* amorphous Al2O3 with 7.2 F per nm²: PBEsol ΔSCF on r2SCAN+rVV10 geometries (remark: its lab check passed, but had no case like this; one small patch, and a learned potential made the glass; the surface is metastable, as it has a lower form; its calibration, in a metal, may not carry over) bulk-like Al 2p3/2 binding energy at about 5 Å depth (vacuum-level reference, calibrated using one measured line) 80.92 eV